DFT results

hafnium orthosilicate (I41md); DFT-r2SCAN (remark: doubtful: the cell and its end members may not have kept one structure); ΔE_mix vs. P42/mnm HfO2 and P42/mnm SiO2 174.5 meV per atom